Calculations on glassy B0.342C0.658:H (27 at.% H, mass density 2.213 g cm⁻³) with r2SCAN+rVV10 (remark: a learned potential made the glass) yield a Young modulus of 240 GPa, a mean number of nearest neighbours of 3.85, a mean bond length ⟨d⟩ of 1.569 Å, a formation energy of 0.271 eV/atom and a p of 11 GPa. Calculations on glassy Si-B-Li-O (cation ratio Si:B:Li = 50:25:25) with r2SCAN+rVV10 (remark: a learned potential made the glass) yield a Young modulus of 58.1 GPa, a mean coordination of the cations of 3.70, a mean bond length ⟨d⟩ of 1.662 Å and a formation energy of -2.77 eV/atom. With r2SCAN+rVV10, we obtain for glassy silicon-nitrogen-oxygen-hydrogen (57 at.% Si, 25 at.% N, 9 at.% O and 9 at.% H, mass density 2.369 g cm⁻³) (remark: a learned potential made the glass) a Young modulus of 115 GPa, a mean bond length ⟨d⟩ of 1.984 Å, a formation energy of -0.685 eV/atom and a p of -1.4 GPa. Calculations on amorphous Si51C28N15H6 at 2.191 g/cm³ with r2SCAN+rVV10 (remark: a learned potential made the glass) yield a Young modulus of 135 GPa, a mean bond length ⟨d⟩ of 1.933 Å, a formation energy of -0.0249 eV/atom and a p of -7.1 GPa. With r2SCAN+rVV10, we obtain for glassy Si0.3C0.5N0.2:H (30 at.% H, mass density 2.375 g cm⁻³) (remark: a learned potential made the glass) a Young modulus of 169 GPa, a mean number of nearest neighbours of 3.59, a mean bond length ⟨d⟩ of 1.730 Å, a formation energy of -0.151 eV/atom and a p of 3.4 GPa. Calculations on glassy Si0.693C0.307:H (25 at.% H, mass density 2.187 g cm⁻³) with r2SCAN+rVV10 (remark: a learned potential made the glass) yield a Young modulus of 113 GPa, a mean bond length ⟨d⟩ of 2.073 Å, a formation energy of 0.149 eV/atom and a p of -1.3 GPa. With r2SCAN+rVV10, we obtain for amorphous Si46N34C20 at 2.993 g/cm³ (remark: a learned potential made the glass) a Young modulus of 297 GPa, a mean bond length ⟨d⟩ of 1.824 Å, a formation energy of -0.574 eV/atom and a p of -5.2 GPa. Calculations on glassy SiB1.4C7.6 (mass density 2.551 g cm⁻³) with r2SCAN+rVV10 (remark: a learned potential made the glass) yield a Young modulus of 309 GPa, a mean number of nearest neighbours of 3.48, a mean bond length ⟨d⟩ of 1.608 Å, a formation energy of 0.492 eV/atom and a p of 0.91 GPa.